compound, system, theory, remark, result
Ni(cyclo[C(CHCH3)CHCHCHCH])(EtCp) adsorbed on Ni/Si-terminated NiSi(111), -, r2SCAN+rVV10//rev-vdW-DF2, "the same calculation in rev-vdW-DF2 missed its lab check; some starts fell apart, so it may be short-lived", formation energy w.r.t. Ni(s) + CH₄(g) + H₂(g) 13.41 eV
Ni⁻ formation from gaseous Ni(NH₃) by electron attachment with loss of neutral NH₃, -, B2GP-PLYP-D3(BJ)//ωB97X-D3(BJ), not checked against measurements; a ground state's spin is unsure, thermochemical reaction threshold ΔE(0 K) -0.33 eV
"C₂H₄ adsorbate on hydroxylated hexagonal wurtzite ZnO(10-10) with surface densities of 3.0 nm⁻² terminal OH, 3.0 nm⁻² bridging OH and 3.0 nm⁻² H₂O", "coverage 0.75 per nm², intact", r2SCAN+rVV10, -, surface deformation energy 0.01 eV; E(adsorbate in adsorbed geometry) − E(relaxed free adsorbate) 0.00 eV; interaction energy of the strained adsorbate and surface in the distortion/interaction analysis -0.35 eV; non-local dispersion part of the adsorption energy -0.17 eV; ZPE change on adsorption 0.03 eV; top harmonic vibrational wavenumber of the adsorbate 3213 cm^-1
clean Si(001)-2×1, "reaction Ge2H6(g) → GeH3* + GeH3* (dissociative adsorption; the two halves go to facing atoms of two dimer rows) at whichever two nearby dimer atoms give the lowest path (bare Si and bare Si), 2.36 nm² cell", r2SCAN+rVV10, -, "zero-point correction to Ea from the adsorbed state 0.00 eV; zero-point energy correction to the transition-state energy relative to the separated reactants 0.01 eV; ΔE_ZPE of adsorption, prior to reaction 0.01 eV"
gaseous 2-C5F8, name: octafluoro-2-pentyne, PBE0-D3(BJ)//ωB97X-D3(BJ), -, ionisation energy (vertical) 12.18 eV; IE_ad 11.39 eV
non-crystalline In–Ga–Zn oxide with [In]:[Ga]:[Zn] = 3:2:1, "O atom (bonded to 1 In and 2 Ga; 2.70 Å from the defect) at an O vacancy holding one H (charge +1; as H on metal; the missing O was bonded to 2 In and 2 Ga; nearest metals In at 2.0 Å, Ga at 2.3 Å, In at 2.3 Å, Ga at 2.4 Å and In at 2.9 Å)", HSE06 on r2SCAN geometries, "such values missed their lab check; a learned potential made the glass; the sign means little, as η is near 1", ¹⁷O QCC (C_Q) 4.94 MHz
amorphous gallium zinc oxide (2:1 Ga:Zn) with one O replaced by N, "at an O site originally bonded to Ga at 1.85 Å, Ga at 2.03 Å, Zn at 2.12 Å, Zn at 2.15 Å, Fermi level at the conduction band minimum, against ½N2 and ½O2", DD-PBE0, "a learned potential made the glass; not checked against measurements, and a related check on crystals missed; one site in one model; includes a lasting rearrangement of the glass", formation energy in charge state +1 6.34 eV
I substituting for one Si atom in the outermost atomic layer of Si-terminated IrSi(011), axes b < a < c, rev-vdW-DF2, "this method missed its lab check on pure metals; reference state: a whole plane shifted sideways, so it may depend on the slab's size", ΔE_seg (this site minus the equivalent site at 4.5 Å depth) -3.27 eV